First-principles data

## baghdadite (Ca3O9Si2Zr)
r2SCAN0 results
electronic permittivity: 2.89